DFT results

| formula | system | theory | remark | result |
|---|---|---|---|---|
| Ca-Ti co-doped wurtzite AlN with 16.7% Ca and 16.7% Ti on the cation sites | (0001)-oriented film at -3% biaxial strain, single Al32Ca8Ti8N48 special quasirandom structure, lowest unconstrained polarization-switching path found for 48 formula units | r2SCAN+rVV10 | not checked against measurements | energy barrier to polarisation reversal, ΔE_b 60.1 meV per formula unit |
| polar orthorhombic (Pca21) Hf0.5Zr0.5O2 with Zn on 3.12% of the cation sites and compensating vacancies on 1.56% of the O sites | (111) film at 0% biaxial strain, one quasi-random Zr16Hf15ZnO63 cell, uniform polarization reversal through the tetragonal structure | DFT (LDA) | not checked against measurements | energy barrier to polarisation reversal, ΔE_b 41.3 meV per formula unit; relative energy of the reversed state (initial state = 0, dopants not redistributed) 9.4 meV per formula unit; spontaneous polarization P_s (half the switched charge along c) 51.8 μC/cm2 |
| wurtzite-structure ZnO with 25% of its cation sites occupied by Cd | (0001)-oriented film at +1% biaxial strain, single Zn36Cd12O48 special quasirandom structure, lowest unconstrained polarization-switching path found for 48 formula units | DFT-r2SCAN | not checked against measurements | energy barrier to polarisation reversal, ΔE_b 49.1 meV per formula unit |
| polar orthorhombic (Pca21) ZrO2 with La on 6.25% of the cation sites and H on 3.12% of the anion sites | stress-free, one quasi-random Zr30La2O62H2 cell, uniform polarization reversal with the polar and spacer layers swapping roles | r2SCAN+rVV10 | not checked against measurements | energy barrier to polarisation reversal, ΔE_b 58.4 meV per formula unit; relative energy of the reversed state (initial state = 0, dopants not redistributed) 33.5 meV per formula unit; spontaneous polarization P_s (half the switched charge along c) 49.6 μC/cm2 |
| polar orthorhombic (Pca21) HfO2 with N on 3.12% of the anion sites and compensating vacancies on 1.56% of the O sites | (111) film at -2% biaxial strain, Hf32O61N2 cell, uniform polarization reversal through the tetragonal structure | DFT-PBEsol | not checked against measurements; the tetragonal structure is distorted | energy barrier to polarisation reversal, ΔE_b 56.5 meV per formula unit; relative energy of the reversed state (initial state = 0, dopants not redistributed) 27.6 meV per formula unit; spontaneous polarization P_s (half the switched charge along c) 53.2 μC/cm2 |
| Pca2₁ HfO2 with 6.25% In on cation sites, compensated by vacancies on 1.56% of O sites | (001) film with ε_xx = ε_yy = -2% in the film plane, one Hf30In2O63 SQS supercell, all polar units switched together via the tetragonal phase | DFT-r2SCAN | not checked against measurements | energy barrier to polarisation reversal, ΔE_b 65.3 meV per formula unit; relative energy of the reversed state (initial state = 0, dopants not redistributed) -3.5 meV per formula unit; spontaneous polarization P_s (half the switched charge along c) 54.3 μC/cm2 |
| HfO2:N,H in the polar Pca21 orthorhombic phase, 1.56% N and 1.56% H anion-site substitution | σ = 0, Hf32O62NH cell, uniform +P → tetragonal → −P switching | r2SCAN+rVV10 | not checked against measurements | energy barrier to polarisation reversal, ΔE_b 81.3 meV per formula unit; relative energy of the reversed state (initial state = 0, dopants not redistributed) 3.4 meV per formula unit; spontaneous polarization P_s (half the switched charge along c) 52.8 μC/cm2 |
| wurtzite Al0.75Sc0.25N with 2.08% Ca on the cation sublattice and 2.08% O on the anion sublattice | zero stress, single Al35Sc12CaN47O SQS, homogeneous polarization switching via the nonpolar h-BN-like phase | r2SCAN+rVV10 | not checked against measurements | energy barrier to polarisation reversal, ΔE_b 127.5 meV per formula unit; relative energy of the reversed state (initial state = 0, dopants not redistributed) 12.5 meV per formula unit; spontaneous polarization P_s (half the switched charge along c) 115.2 μC/cm2 |
| cation-deficient wurtzite AlN with 2.08% of cation sites vacant to compensate O on 6.25% of anion sites | (0001) film at -2% biaxial strain, Al47N45O3 cell, uniform polarization reversal through the layered hexagonal structure | DFT (LDA) | not checked against measurements | energy barrier to polarisation reversal, ΔE_b 537.8 meV per formula unit; relative energy of the reversed state (initial state = 0, dopants not redistributed) 0.0 meV per formula unit |
| polar orthorhombic (Pca21) HfO2 with Be on 3.12% of the cation sites and compensating vacancies on 1.56% of the O sites | (001) film at 0% biaxial strain, one quasi-random Hf31BeO63 cell, uniform polarization reversal with oxygen crossing the cation planes, through Pbcm | HSE06 on r2SCAN+rVV10 geometries | not checked against measurements | energy barrier to polarisation reversal, ΔE_b 204.0 meV per formula unit |
| Pca2₁ ZrO2 with 6.25% La on cation sites, compensated by vacancies on 1.56% of O sites | (001)-oriented film at +1% biaxial strain, single Zr30La2O63 special quasirandom structure, lowest unconstrained polarization-switching path found for 32 formula units | DFT (LDA) | not checked against measurements | energy barrier to polarisation reversal, ΔE_b 23.3 meV per formula unit |
| polar orthorhombic (Pca21) HfO2 with Y on 6.25% of the cation sites and compensating vacancies on 1.56% of the O sites | (111) film at +3% biaxial strain, one quasi-random Hf30Y2O63 cell, lowest unconstrained path found for polarization reversal in 32 formula units | DFT (LDA) | not checked against measurements | energy barrier to polarisation reversal, ΔE_b 18.8 meV per formula unit |
| Pca2₁ Hf0.25Zr0.75O2 with 3.12% Mg on cation sites, compensated by vacancies on 1.56% of O sites | cell relaxed to zero stress, single Zr24Hf7MgO63 SQS, all units switched together via the tetragonal structure | HSE06 on r2SCAN+rVV10 geometries | not checked against measurements | energy barrier to polarisation reversal, ΔE_b 37.4 meV per formula unit |
| wurtzite ZnO with Na on 4.17% of the cation sites and Y on 4.17% of the cation sites | stress-free, one quasi-random Zn44Na2Y2O48 cell, uniform polarization reversal through the layered hexagonal structure | HSE06 on r2SCAN+rVV10 geometries | not checked against measurements | energy barrier to polarisation reversal, ΔE_b 106.5 meV per formula unit |
| Pca2₁ Hf0.5Zr0.5O2 with 12.5% Gd on cation sites, compensated by vacancies on 3.12% of O sites | Hf14Zr14Gd4O62 SQS (one configuration), (111) film strained biaxially by 0%, collective polarization reversal, anions crossing the cation planes, Pbcm-mediated | DFT (LDA) | not checked against measurements | energy barrier to polarisation reversal, ΔE_b 166.3 meV per formula unit; relative energy of the reversed state (initial state = 0, dopants not redistributed) 24.2 meV per formula unit; spontaneous polarization P_s (half the switched charge along c) 71.5 μC/cm2 |
| Ca-Hf co-doped wurtzite AlN with 16.7% Ca and 16.7% Hf on the cation sites | (0001)-oriented film at +3% biaxial strain, single Al32Ca8Hf8N48 special quasirandom structure, lowest unconstrained polarization-switching path found for 48 formula units | DFT-r2SCAN | not checked against measurements | energy barrier to polarisation reversal, ΔE_b 36.7 meV per formula unit |
| carbon-doped polar orthorhombic Hf0.5Zr0.5O2 (space group Pca2_1), C on 1.56% of anion sites, compensating V_O on 1.56% of O sites | no applied stress, Hf16Zr16CO62 quasirandom supercell (one configuration), homogeneous reversal via polar-spacer layer interchange | HSE06 on r2SCAN+rVV10 geometries | not checked against measurements | energy barrier to polarisation reversal, ΔE_b 45.0 meV per formula unit |
| Ce-substituted Pca2₁ Hf0.5Zr0.5O2, 12.5% of cation sites | Hf14Zr14Ce4O64 SQS (one configuration), (001) film strained biaxially by -2%, collective polarization reversal, anions crossing the cation planes, Pbcm-mediated | DFT-r2SCAN | not checked against measurements | energy barrier to polarisation reversal, ΔE_b 142.5 meV per formula unit; relative energy of the reversed state (initial state = 0, dopants not redistributed) 0.0 meV per formula unit; spontaneous polarization P_s (half the switched charge along c) 71.3 μC/cm2 |
| polar o-HfO2 co-doped with cation-site Y (6.25%) and anion-site H (3.12%) | cell relaxed to zero stress, single Hf30Y2O62H2 SQS, all units switched together via the tetragonal structure | HSE06 on r2SCAN+rVV10 geometries | not checked against measurements | energy barrier to polarisation reversal, ΔE_b 73.2 meV per formula unit |
| Ti-substituted Pca2₁ ZrO2, 12.5% of cation sites | Zr28Ti4O64 SQS (one configuration), (111) film strained biaxially by 0%, collective polarization reversal, anions crossing the cation planes, Pbcm-mediated | HSE06 on r2SCAN+rVV10 geometries | not checked against measurements | energy barrier to polarisation reversal, ΔE_b 137.7 meV per formula unit |
| silicon-doped wurtzite ZnO (2.08% of the cation sites) with 2.08% compensating cation vacancies | zero stress, single Zn46SiO48 SQS, homogeneous polarization switching via the nonpolar h-BN-like phase | DFT (LDA) | not checked against measurements | energy barrier to polarisation reversal, ΔE_b 111.2 meV per formula unit; relative energy of the reversed state (initial state = 0, dopants not redistributed) 0.0 meV per formula unit; spontaneous polarization P_s (half the switched charge along c) 88.2 μC/cm2 |
| polar orthorhombic (Pca21) HfO2 with Gd on 6.25% of the cation sites and compensating vacancies on 1.56% of the O sites | (111) film at 0% biaxial strain, one quasi-random Hf30Gd2O63 cell, uniform polarization reversal with oxygen crossing the cation planes, through Pbcm | r2SCAN+rVV10 | not checked against measurements | energy barrier to polarisation reversal, ΔE_b 160.5 meV per formula unit; relative energy of the reversed state (initial state = 0, dopants not redistributed) 3.8 meV per formula unit; spontaneous polarization P_s (half the switched charge along c) 66.9 μC/cm2; OOP spontaneous polarization 38.9 μC/cm2 |
| HfO2 (polar orthorhombic, No. 29) doped with Sc and P on 3.12% and 3.12% of the cation sites respectively | unstressed, one Hf30ScPO64 SQS, +P to −P along the lowest unconstrained path located, 32 f.u. switched | DFT-PBEsol | not checked against measurements | energy barrier to polarisation reversal, ΔE_b 40.7 meV per formula unit |
| polar orthorhombic (Pca21) HfO2 with Sr on 6.25% of the cation sites and Nb on 12.5% of the cation sites | stress-free, one quasi-random Hf26Nb4Sr2O64 cell, uniform polarization reversal through the tetragonal structure | DFT-PBEsol | not checked against measurements; the tetragonal structure is distorted | energy barrier to polarisation reversal, ΔE_b 47.4 meV per formula unit; relative energy of the reversed state (initial state = 0, dopants not redistributed) -18.2 meV per formula unit; spontaneous polarization P_s (half the switched charge along c) 51.6 μC/cm2 |